Calculated properties

| Compound | Space group | Theory | Result |
|---|---|---|---|
| Ag$_{2}$Ta$_{2}$O$_{3}$F$_{6}$ | P2$_{1}$2$_{1}$2$_{1}$ | r2SCAN | calculated energy gap 3.4 eV |
| CaAl$_{12}$O$_{19}$ | P6$_{3}$mc | r2SCAN | calculated E$_{g}$^dir 5.42 eV |
| Bi$_{2}$Hg$_{3}$S$_{2}$Cl$_{8}$ | C2/m | r2SCAN+rVV10 | single-crystal elastic constant C44 11.9 GPa; single-crystal elastic constant C55 14.2 GPa; single-crystal elastic constant C66 10.3 GPa; single-crystal elastic constant C15 2.9 GPa; single-crystal elastic constant C25 2.0 GPa; single-crystal elastic constant C35 -3.7 GPa |
| Cu$_{3}$In$_{3}$Ta$_{2}$S$_{8}$ | C2 | r2SCAN | electron effective mass m* 2.70 m_e |